Calculated properties

TlNbO3 (Ima2) by DFT (r2SCAN) => signed distance to the hull of all other phases (positive above) -35 meV/atom
perovskite RbMnF3 (Pm-3m) by r2SCAN+U => highest magnetic moment on any atom 4.26 μB, magnetic polarization J 0.00 T, energy by which FM order is favored over the best competing order -29 meV per magnetic atom
MnSO3 (R-3) by r2SCAN+U => theoretical density 3.46 g/cm3, signed distance to the hull of all other phases (positive above) 89 meV/atom [experimental value: MnSO3 (phase not stated): density = 4 g/cm³ (298 K)]
MgBe2F6 (C2) by r2SCAN0 => calculated bandgap 11.05 eV
defect chalcopyrite CdAl2Te4 by r2SCAN+rVV10 => bulk modulus K 33 GPa
RbMnF4 (P-1) by r2SCAN+U+rVV10 => theoretical density 4.14 g/cm3, signed distance to the hull of all other phases (positive above) 61 meV/atom
Sr2RhH5 (I4mm) by r2SCAN+rVV10 => magnetic moment per atom 0.00 μB per atom
Rb4Li2Y3H11 (I4mm) by DFT (PBE) => volume 19.9 A^3/atom